Calculated properties

According to GGA-PBEsol, a neutral O vacancy (site 4 of 4) in HfZrSi2O8 (space group C2/m) (36-atom cell) has a largest shift of a host atom of 0.277 Å.

At the r²SCAN level, the neutral boron interstitial in ordered Hf0.5Ti0.5MoSi2 (space group C2/m) (32-site supercell) shows a largest shift of a host atom of 0.269 Å.

At the PBE+D3(BJ) level, a neutral H interstitial in MoVS2Se2 (space group P-6m2) (24-atom cell) shows a largest shift of a host atom of 0.208 Å.

At the GGA-PBE level, the neutral gallium self-interstitial in Ga3AsSb2 (space group P3m1) (24-site supercell) shows a largest shift of a host atom of 0.141 Å.